First-principles data

With DFT-LDA, we obtain for single-layer In2Se3 (α-In2Se3 prototype) (-4% in-plane biaxial strain, coherent polarization reversal, lattice parameters held fixed) (remark: not checked against measurements; rough) a barrier out of a deeper well on the path of 134 meV per 5-atom cell.
With r2SCAN+rVV10, we obtain for an In2S3 monolayer (α-In2Se3 prototype) (-1% in-plane biaxial strain, coherent polarization reversal, lattice parameters held fixed) (remark: not checked against measurements; rough) a barrier out of a deeper well on the path of 72 meV per 5-atom cell.